Q: What does r²SCAN give for NiGe₃Se₂Te₂ (Cm, No. 8) (at the lattice parameters of SnGe₃Se₂Te₂)?
A: The mean density of states in a window of roughly ±0.2 eV centred on EF is 0.578 states/eV per atom.

Task: estimate the SG4 result for CuNi2AuN (P4/mmm).
Answer: K0 221 GPa

Task: estimate the HISS result for Sn₃NO₄F₃ (R3, No. 146).
Answer: minimum optical phonon frequency ω_min at the Γ point (imaginary modes negative) 42.93 cm^-1

Task: estimate the HSE06 result for PtCuF₆ (R3̄, No. 148) (+2% strain along the [0001] axis, no transverse cell relaxation).
Answer: max. atomic spin moment ms 0.874 Bohr magnetons

Q: What does MACE-MPA-0 (machine-learned potential) give for ordered Sr₀.₅Ca₀.₅HfO₃ (Imm2, No. 44)?
A: The enthalpy of formation is -3.54 eV atom⁻¹.

Task: estimate the r²SCAN result for RhNi (P4/mmm).
Answer: basal-plane ρλ 4.149 10⁻¹⁶ Ω m² and bulk resistivity × MFP, c direction 4.391 10⁻¹⁶ Ω m²

Q: What does r²SCAN give for CrAuTe4 (P2/m) (remark: not the ground state)?
A: The enthalpy of formation is -0.25 eV atom⁻¹.

Task: estimate the PBEsol result for Co₂MgCa₂ (Immm, No. 71).
Answer: mean density of states in a window of roughly ±0.2 eV centred on EF 0.750 states/eV per atom, DOS spin polarization near EF -32.32 %, G_VRH 22.20 GPa, modulus of elasticity (Hill average) 58.81 GPa, max. atomic spin moment ms 0.939 Bohr magnetons and Poisson's ratio (Voigt–Reuss–Hill average) 0.324

Task: estimate the r²SCAN result for Li2RaPbSe4 (I-42m).
Answer: effective mass of electrons 0.44 m_e

Task: estimate the PBEsol result for Rb3NbSeTe3 (R3m) (+1.2% biaxial strain in the (0001) plane).
Answer: minimum optical phonon frequency ω_min at the Γ point (imaginary modes negative) 34.19 cm^-1

Q: What does PET-MAD-S 1.6 (machine-learned potential) give for SnInCu₁₀ (C2/m, No. 12)?
A: The minimum optical phonon frequency ω_min at the Γ point (imaginary modes negative) is 49.98 cm^-1.

Task: estimate the PBEsol result for Hg2SnGeAs4 (I-4).
Answer: G_VRH 26.06 GPa, modulus of elasticity (Hill average) 68.00 GPa, single-crystal elastic constant C11 81.27 GPa, single-crystal elastic constant C12 46.66 GPa, single-crystal elastic constant C13 47.16 GPa and single-crystal elastic constant C33 78.03 GPa